DFT results

r2SCAN on r2SCAN+rVV10 geometries run on pristine cobalt (0001) substrate, surface Co atom (bonded to 9 Co, and to Cl of the adsorbate; 0.1 Å above the adsorbate-free surface's top heavy atom; one of 10 alike) beside reacted GeCl4 (split into Ge (on Co) and 4 × Cl (on Co)), coverage = 1.19/nm2 (remark: other products may be lower) finished: Q_Bader of Co (ground state) = 0.14 e, Bader atomic charge q(Co) in the core-hole final state, hole charge counted = 0.02 e, on-site spin magnetic moment μs of Co (ground state, no core hole) = 1.86 μ_B, spin magnetic moment localised on the cobalt site with the core-level vacancy present = 0.52 μ_B, spread of the Co 2p3/2 initial-state shifts across like atoms (highest minus lowest) = 0.12 eV